## orthorhombic TiV2Mo (Immm), with the lattice vectors of TiV2Cr
GGA-PBEsol results
mean density of states in a window of roughly ±0.2 eV centred on EF: 1.306 states/eV per atom
mean carrier speed at the Fermi energy: 3.338 10⁵ m/s
VRH shear modulus G: 64.84 GPa
isotropic Young's modulus in the Voigt–Reuss–Hill (VRH) scheme: 178.7 GPa
ν_VRH: 0.378
longitudinal wave velocity of the polycrystalline aggregate: 6.557 km/s